DFT results

r2SCAN+U predicts that NiSr₂O₃Cl (P4/nmm) has a m(Ni) of 1.20 μB. r2SCAN+U+rVV10 gives NiCs₃Br₅ (C2/m) a m(Ni) of 1.67 μB.